DFT results

| Crystal | Symmetry | Case | Theory | Mean U_LR [eV] | Mean extended Hubbard parameter V for metal–ligand pairs (linear response) [eV] | d character of the VBM (PBEsol+U+V) [%] |
|---|---|---|---|---|---|---|
| Mg2MnSbN | P4/mmm | element: Mn | PBEsol+U+V | 5.88 | 0.32 | 6 |